Simulation summary

Q: What does PBEsol give for a (10-10) slab of MgCd2S3 (about 10 Å thick ({211} on the underlying cubic axes))?
A: The E_vac − E_CBM is 4.54 eV.

Task: estimate the rVV10 result for a (110) slab of BeGeN2 (about 7 Å thick (on the ordered crystal's own axes), with Cd for the outermost Be).
Answer: E_vac − E_CBM 4.02 eV

Q: What does r2SCAN+rVV10 give for a (110) slab of Rb2NaCrF6 (Fm-3m, no. 225) (5.9 Å film)?
A: The E_vac − E_CBM is 1.88 eV.

Task: estimate the r2SCAN result for a (001) slab of TlZnCl3 (C2/m, no. 12) (9.7 Å film).
Answer: E_vac − E_CBM 2.76 eV

Task: estimate the rVV10 result for a sheet of TiSnS3Se (Pm) (1 layer) (remark: doubtful).
Answer: E_vac − E_CBM 5.67 eV

Task: estimate the HSE06 result for a (110) slab of Rb2Ni3S4 (Fmmm, no. 69) (5.0 Å film).
Answer: E_vac − E_CBM 2.46 eV

Q: What does r2SCAN give for a (100) slab of Tl2ZnF4 (I4/mmm, no. 139) (4.1 Å film)?
A: The E_vac − E_CBM is 2.06 eV.

Task: estimate the HSE06 result for a (010) slab of La3NPBi (P21/m, no. 11) (8.6 Å film).
Answer: E_vac − E_CBM 2.20 eV

Task: estimate the r2SCAN result for the (100) surface of zircon-type LuVO4 (I41/amd) (10.5 Å film).
Answer: E_vac − E_CBM 4.61 eV

Q: What does AM05 give for a (100) slab of orthorhombic bismuth(III) fluoride (6.5 Å film)?
A: The E_vac − E_CBM is 2.78 eV.

Q: What does rVV10 give for a 2D sheet of HfSnPtS6 (P312, no. 149) (4 layers)?
A: The E_vac − E_CBM is 5.39 eV.

Q: What does PBEsol give for a (11-20) slab of RbAlSbH (R3m, no. 160) (8.7 Å film)?
A: The E_vac − E_CBM is 2.59 eV.

Task: estimate the PBEsol result for the (100) surface of Hg2ZnO3 (Cmc21) (5.3 Å film).
Answer: E_vac − E_CBM 3.85 eV

Task: estimate the r2SCAN result for a (010) slab of KCl2 (C2/m, no. 12) (8.6 Å film).
Answer: E_vac − E_CBM 4.11 eV

Task: estimate the HSE06 result for a neutral tellurium vacancy defect in a sheet of HfZrS2Te2 (36-atom cell) (remark: doubtful).
Answer: E_vac − E_CBM 4.82 eV

Q: What does HSE12s give for a sheet of Nb3TeI7 (P3m1) (2 layers) (remark: doubtful)?
A: The E_vac − E_CBM is 3.91 eV.